InAl2P2As (P3m1), selenium substitutional on arsenic, 1 out of 9 | MACE-MPA-0 (machine-learned potential) | substitution energy: -0.32 eV
Th3In5 (Cmcm), cadmium substitutional on indium (site 2 of 3), 1 out of 20 | MACE-MPA-0 (machine-learned potential) | substitution energy: 0.39 eV
ilmenite-type ZnGeO3 (R-3), silver substitutional on zinc, 1 out of 8 | GGA-PBE | substitution energy: 3.71 eV
α-GaN, manganese substitutional on gallium, 1 out of 18 | GGA-PBEsol | substitution energy: 1.93 eV